Computed values

According to RPBE//r2SCAN+rVV10, the etch step (*O)SiF3 + HF(g) → *OH + SiF4(g) (HF breaking the last Si-O back bond, with a neighbouring group of the surface as the proton's relay; once the site has reacted with 1 HF) on amorphous SiO2 with 4.1 OH per nm² (at a site where one Si atom starts bonded to F at 1.56, F at 1.57, F at 1.57, O at 1.59 Å, 1.45 nm² cell) (remark: r2SCAN+rVV10 missed its lab check on barriers; a higher saddle may lie on the way; a lower path may exist; one patch of a glass that a learned potential made; one site of one small amorphous model; the saddle covers only a later part of the step; the surface is metastable, as it has a lower form) has an activation barrier (from the adsorbed state) of 2.77 eV and a transition-state energy (relative to the separated reactants) of 2.38 eV.
According to ωB97M-V//r2SCAN+rVV10, the etch step (*Si)3SiCl + HCl(g) → (*Si)2SiCl2 + *SiH (HCl breaking the Si-Si back bond) on H-terminated Si(111) with one H per top-layer Si atom (1.15 nm^2 surface supercell) (remark: r2SCAN+rVV10 missed its lab check on barriers; a higher saddle may lie on the way; a lower path may exist; other bonds change too) has an activation barrier (from the adsorbed state) of 2.20 eV, a transition-state energy (relative to the separated reactants) of 2.03 eV and a reverse barrier (from an intermediate) of 2.05 eV.